First-principles data

Calculations on an O atom (neighbours Ga at 1.88 Å (which has 4 O), Zn at 2.12 Å (4 O), In at 2.19 Å (5 O), In at 2.25 Å (4 O); 3.18 Å from the defect) at an O vacancy (charge +1; the missing O was bonded to 2 In and 1 Ga; nearest metals In at 2.3 Å, In at 2.4 Å, Ga at 2.9 Å, In at 3.0 Å and Zn at 3.4 Å) in non-crystalline In–Ga–Zn oxide with [In]:[Ga]:[Zn] = 2:3:1 with HSE06 on r2SCAN geometries (remark: not checked against measurements; a learned potential made the glass; it may ionize in a larger cell; this form is never the stable one in HSE06) yield an isotropic ¹⁷O hyperfine coupling of -112 MHz, a principal ¹⁷O hyperfine value (smallest in size) of -100 MHz, a principal ¹⁷O hyperfine value (middle in size) of -101 MHz and a principal ¹⁷O hyperfine value (largest in size) of -134 MHz.